Calculated properties

Q: What does DFT-HSE06 give for AcPtPuO6 (space group P-31c)?
A: The calculated band gap is 2.65 eV.

Task: estimate the DFT-r2SCAN result for Ca2Cu3Ga5 (space group Ibam).
Answer: imaginary part of the dielectric constant due to interband transitions at 0.5 eV 83, imaginary part of the dielectric constant due to interband transitions at 0.75 eV 38, imaginary part of the dielectric constant due to interband transitions at 1 eV 24, imaginary part of the dielectric constant due to interband transitions at 1.25 eV 20, imaginary part of the dielectric constant due to interband transitions at 1.5 eV 20 and imaginary part of the dielectric constant due to interband transitions at 2 eV 18

Q: What does DFT-r2SCAN give for CaRh2In2 (space group P4/mbm)?
A: The Ca 3d projected DOS at the Fermi level (states/eV per Ca atom) is 0.11, the Rh 4d projected DOS at the Fermi level (states/eV per Rh atom) is 0.35, the In 5s projected DOS at the Fermi level (states/eV per In atom) is 0.026 and the In 5p projected DOS at the Fermi level (states/eV per In atom) is 0.29.

Task: estimate the r2SCAN shifted to the HSE06 gap result for SrCa2PN (space group P4/mmm, No. 123).
Answer: ordinary refractive index at 589 nm 2.93 and refractive index for 589 nm light polarised parallel to the c-axis 2.99

Task: estimate the DFT-r2SCAN result for Ca2Mg5As3N2 (space group I4/mmm, No. 139).
Answer: average interband contribution to Im(ε) in the 800–2500 nm range 7.1

Q: What does r2SCAN+rVV10 give for K4Sn3Se8 (space group Ccce, No. 68)?
A: The mean Bader charge on potassium atoms is 0.81 e, the mean Bader charge on tin atoms is 1.27 e and the mean Bader charge on selenium atoms is -0.88 e.

Task: estimate the r2SCAN+rVV10 shifted to the HSE06 gap result for C15H12Ag2N4O6S (space group P-1, No. 2).
Answer: threshold energy for direct absorption of 1 per micrometer 3.54 eV, calculated absorption edge offset above Eg 0.07 eV, threshold energy for direct absorption of 10 per micrometer 4.23 eV, α_direct at λ = 589 nm 0.00 per μm and theoretical maximum power conversion efficiency of a 0.5 μm thick solar cell from direct absorption 0.5 %

Task: estimate the DFT-r2SCAN result for La3Ga4Ge (space group I4/mcm, No. 140).
Answer: calculated band gap 0.00 eV

Q: What does r2SCAN shifted to the HSE06 gap give for Ag5PS4Br2 (space group Amm2, No. 38)?
A: The calculated absorption edge offset above Eg is 0.37 eV, the threshold energy for direct absorption of 10 per micrometer is 3.64 eV, the α_direct at λ = 589 nm is 0.00 per μm and the theoretical maximum power conversion efficiency of a 0.5 μm thick solar cell from direct absorption is 5.9 %.

Q: What does DFT-r2SCAN give for TiTcCoSn (space group F-43m)?
A: The E_above_hull is 47 meV atom⁻¹, the atomisation energy per atom is 5.03 eV/atom, the ρ is 9.12 g/cm^3 and the formation energy per atom including spin-orbit coupling is -0.295 eV/atom.

Task: estimate the DFT-r2SCAN result for Cm3SbO7 (space group Cmcm, No. 63).
Answer: nearest-neighbour Sb–O distance 1.98 Å and shortest Cm–O bond length 2.28 Å

Task: estimate the DFT-r2SCAN result for Ba2RhNpS6 (space group C2/m, No. 12).
Answer: formation energy from the elements -1.68 eV/atom